Formula	Symmetry	Method	Electronic band gap at the r2SCAN+SOC level [eV]
Lu3Y13O24	C2	r2SCAN+SOC	4.38